Calculated properties

Formula  Symmetry  Case  Functional  Remark  Result
Cd3ZnTe4 (0 1 0)  Cm, no. 8  11.3 Å thick  revPBE+D3(BJ)  doubtful: it includes the strain energy of another functional's geometry  E_surf 0.42 J/m2
epsilon-Ag3Sn (1 0 0)  -  7.3 Å thick  PBE+D3(BJ)  -  vacuum work function 4.41 eV